Computed values

formula	space group	functional	formation energy [eV/atom]
Ta-Cr-Rh compound Ta<sub>5</sub>Cr<sub>4</sub>Rh	No. 123	r²SCAN	-0.06
LaMg2GeN	Cmcm	r²SCAN	-0.82